Calculated properties

r2SCAN meta-GGA gives trigonal NaSrZnF<sub>6</sub> in P312 a calculated band gap of 0.00 eV.
r²SCAN+rVV10 gives HgGeF5 in P-1 a calculated band gap of 2.92 eV.
HSE06 hybrid DFT gives orthorhombic Sc<sub>2</sub>FeSi<sub>2</sub> in Immm a calculated band gap of 0.00 eV.
GW (G0W0@r²SCAN) predicts that IrAsSe in Pca21 has a calculated band gap of 1.76 eV.
HSE06 hybrid DFT predicts that tetragonal CoPaO<sub>4</sub> in P4/nbm has a calculated band gap of 2.86 eV.
HSE06 hybrid DFT gives triclinic PaSe<sub>2</sub>BrCl in P-1 a calculated band gap of 1.97 eV.
HSE06 hybrid DFT predicts that monoclinic Li<sub>2</sub>V(CO<sub>3</sub>)<sub>2</sub> in P2<sub>1</sub>/c has a calculated band gap of 4.12 eV.
r2SCAN meta-GGA predicts that tetragonal NaPtIn<sub>5</sub> in P4/mmm has a calculated band gap of 0.00 eV.
HSE06 hybrid DFT gives trigonal Mg(NO<sub>3</sub>)<sub>2</sub> in P-3m1 a calculated band gap of 3.89 eV.
HSE06 hybrid DFT predicts that K2Mn3Br2Cl6 in R-3m has a calculated band gap of 4.77 eV.
HSE06 hybrid DFT gives orthorhombic CsLuCdTe<sub>3</sub> in Cmcm a calculated band gap of 2.19 eV.
r²SCAN+rVV10 predicts that monoclinic C<sub>14</sub>H<sub>15</sub>N<sub>3</sub> in Cc has a calculated band gap of 3.61 eV.
r2SCAN meta-GGA predicts that orthorhombic Ca<sub>4</sub>Cu<sub>4</sub>Si<sub>3</sub> in Cmcm has a calculated band gap of 0.00 eV.
HSE06 hybrid DFT predicts that tetragonal LiAgO in I4/mmm has a calculated band gap of 2.39 eV.
HSE06 hybrid DFT predicts that triclinic K<sub>2</sub>U<sub>3</sub>O<sub>8</sub>(TeO<sub>3</sub>)<sub>2</sub> in P-1 has a calculated band gap of 3.87 eV.
HSE06 hybrid DFT predicts that C8H7BrN4 in Pca21 has a calculated band gap of 4.45 eV.
HSE06 hybrid DFT predicts that CsCeSn2Br8 in P-1 has a calculated band gap of 3.70 eV.
r2SCAN meta-GGA predicts that rhombohedral PdSi<sub>64</sub> in R-3m has a calculated band gap of 0.58 eV.
r²SCAN+rVV10 gives triclinic C<sub>7</sub>H<sub>16</sub>N<sub>6</sub>O<sub>3</sub> in P-1 a calculated band gap of 3.19 eV.
HSE06 hybrid DFT predicts that rhombohedral C<sub>16</sub>H<sub>12</sub>I<sub>2</sub> in R-3m has a calculated band gap of 4.16 eV.
HSE06 hybrid DFT predicts that Cs3KTl2Br6 in C2/m has a calculated band gap of 4.41 eV.
HSE06 hybrid DFT gives tetragonal HfMoN in P4/nmm a calculated band gap of 0.00 eV.
r2SCAN meta-GGA predicts that orthorhombic Ta<sub>2</sub>W in Cmcm has a calculated band gap of 0.00 eV.
r²SCAN+U gives Pu7SeBr12 in R-3 a calculated band gap of 0.00 eV.
r2SCAN meta-GGA gives tetragonal MnCoAl<sub>2</sub> in P4/mmm a calculated band gap of 0.00 eV.
HSE06 hybrid DFT gives C12H18O4 in P-1 a calculated band gap of 6.50 eV.
r²SCAN+U predicts that monoclinic Co<sub>5</sub>Mn<sub>3</sub>O<sub>16</sub> in Cm has a calculated band gap of 1.07 eV.
r2SCAN meta-GGA predicts that orthorhombic CrFeB<sub>2</sub> in Amm2 has a calculated band gap of 0.00 eV.
r²SCAN+rVV10 predicts that tetragonal SrPtBr<sub>4</sub> in I-4m2 has a calculated band gap of 1.58 eV.
r2SCAN meta-GGA predicts that orthorhombic Pt<sub>3</sub>AgB in Imm2 has a calculated band gap of 0.00 eV.
HSE06 hybrid DFT predicts that hexagonal Ti<sub>3</sub>GeN<sub>2</sub> in P6<sub>3</sub>/mmc has a calculated band gap of 0.00 eV.
HSE06 hybrid DFT predicts that rhombohedral Pr<sub>3</sub>GdAl<sub>4</sub>O<sub>12</sub> in R32 (remark: 4f levels left out) has a calculated band gap of 5.69 eV.